First-principles data

formula & symmetry & system & functional & DOS near EF (about ±0.4 eV) [states/eV per atom] \\
\hline
zirconium titanium selenide ZrTiSe4 & #10 & Ca dopant on a Ti site, site fraction 1/4 & HSE06 & 0.273 \\
W-Ir compound WIr3 & #221 & neutral Ir vacancy, calculated in a cell of 32 atoms & HSE06 & 0.454 \\